DFT results

The (001) surface plane of Ta₆W₅Ru in Immm (film 6.8 angstroms in thickness) was studied in r2SCAN, where its mean nearest-neighbour distance equals 2.738 Å, its slab thickness between the outermost nuclei equals 4.444 Å and its minimum nearest-neighbour distance equals 2.731 Å.
The (100) surface of LaScP in I4/mmm (6.3 Å film) was studied in r2SCAN, where its mean nearest-neighbour distance equals 2.867 Å, its slab thickness between the outermost nuclei equals 4.779 Å and its minimum nearest-neighbour distance equals 2.680 Å.
The (010) surface plane of HfTi₃Ga₂ in Pmc2₁ (film 8.3 angstroms in thickness) was studied in r2SCAN, where its mean nearest-neighbour distance equals 2.670 Å, its slab thickness between the outermost nuclei equals 6.573 Å and its minimum nearest-neighbour distance equals 2.601 Å.
The (101̄0) surface plane of TiPd₂In in P6₃/mmc (film 3.8 angstroms in thickness) was studied in r2SCAN, where its mean nearest-neighbour distance equals 2.672 Å, its slab thickness between the outermost nuclei equals 2.586 Å and its minimum nearest-neighbour distance equals 2.644 Å.
Within HSE06+D3, a two-dimensional crystal of nickel dioxide (NiO₂) in P6₃mc (2-layer slab) is found to have a mean nearest-neighbour distance of 1.847 Å, a thickness excluding van der Waals radii of 6.461 Å and a mean interlayer distance of 4.594 Å.
The (110) surface plane of ZrAu₂Ga in Fm3̄m (film 9.3 angstroms in thickness) was studied in r2SCAN, where its mean nearest-neighbour distance equals 2.799 Å, its slab thickness between the outermost nuclei equals 7.595 Å and its minimum nearest-neighbour distance equals 2.724 Å.
A thin (101̄0)-oriented layer of tin arsenide (SnAs) (≈10 Å thick, As → P substitution at the outermost As sites) was studied in PBEsol, where its mean nearest-neighbour distance equals 2.794 Å, its thickness excluding van der Waals radii equals 8.768 Å and its nearest-neighbour separation between a substitutional atom and the host film equals 2.749 Å.
The (100) surface plane of TaSn₂ in Fddd (film 4.2 angstroms in thickness) was studied in r2SCAN, where its mean nearest-neighbour distance equals 2.747 Å, its slab thickness between the outermost nuclei equals 3.259 Å and its minimum nearest-neighbour distance equals 2.659 Å.
The (101) surface of AuAg2S2 in I4/mmm (10.8 Å film) was studied in r2SCAN, where its mean nearest-neighbour distance equals 2.396 Å, its slab thickness between the outermost nuclei equals 9.088 Å and its minimum nearest-neighbour distance equals 2.284 Å.
Within r2SCAN, the (010) surface plane of B₃NPAs in Cm (film 8.9 angstroms in thickness) is found to have a mean nearest-neighbour distance of 1.710 Å, a slab thickness between the outermost nuclei of 7.990 Å and a minimum nearest-neighbour distance of 1.434 Å.
Within r2SCAN+D3(BJ), a sheet of HfZr2TiTe8 in P2/m (2 layers) is found to have a mean nearest-neighbour distance of 2.834 Å, a thickness excluding van der Waals radii of 10.32 Å and a mean interlayer distance of 6.732 Å.
The (11-20) surface of NbAu2 in P6/mmm (4.6 Å film) was studied in r2SCAN, where its mean nearest-neighbour distance equals 2.743 Å, its slab thickness between the outermost nuclei equals 2.904 Å and its minimum nearest-neighbour distance equals 2.743 Å.